Simulation summary

HSE06 (relaxed in HSE06) predicts that H interstitial in 3:1:2 (In:Hf:Zn) amorphous In-Hf-Zn oxide (remark: a learned potential made the glass; not checked against measurements; leaves out levels buried in the valence band; some of its traps are shallow in r2SCAN, and may ionise in a larger cell) has a site-to-site scatter (1σ) of the occupied KS defect level, charge state -1, hydroxyl and two trapped electrons of 0.33 eV.

DFT-r2SCAN predicts that O vacancy in amorphous In–Ta–O with a cation ratio In:Ta of 5:1 (remark: a learned potential made the glass; probably too shallow; leaves out levels buried in the valence band; some of its traps are shallow in r2SCAN, and may ionise in a larger cell) has a σ_sites of the occupied KS defect level, charge 0 of 0.43 eV.

DFT-HSE06 gives O vacancy in amorphous In–Ge–O with a cation ratio In:Ge of 5:1 (remark: a learned potential made the glass; probably too shallow; leaves out levels buried in the valence band; some of its traps are shallow in r2SCAN, and may ionise in a larger cell) a σ_sites of the occupied KS defect level, charge 0 of 0.47 eV.

HISS gives substitutional hydrogen on an oxygen site, H_O, in amorphous gallium tin zinc oxide (Ga:Sn:Zn = 1:2:4) (remark: a learned potential made the glass; not checked against measurements; leaves out levels buried in the valence band; some of its traps are shallow in r2SCAN, and may ionise in a larger cell) a σ_sites of the occupied KS defect level, charge -1 of 0.35 eV.

DD-PBE0 predicts that the V_O+H complex in a-InAlO with In:Al = 2:1 (remark: a learned potential made the glass; not checked against measurements; leaves out levels buried in the valence band; some of its traps are shallow in r2SCAN, and may ionise in a larger cell) has a σ_sites of the occupied KS defect level, charge -1 of 0.41 eV.